Computed values

Calculations on MgHg2CdS4 [I-42m] with r2SCAN meta-GGA yield a large-polaron binding energy for holes of 43 meV and an electron Fröhlich polaron binding energy of 20 meV.
Calculations on MgHf2O5 [Cmcm] with r2SCAN meta-GGA yield a large-polaron binding energy for holes of 281 meV and an electron Fröhlich polaron binding energy of 147 meV.
Calculations on RuBi4I2 [I4/m] with r2SCAN meta-GGA yield a large-polaron binding energy for holes of 39 meV and an electron Fröhlich polaron binding energy of 15 meV.
With r2SCAN meta-GGA, we obtain for ordered ZnSe0.75S0.25 [P-43m] a large-polaron binding energy for holes of 31 meV and an electron Fröhlich polaron binding energy of 14 meV.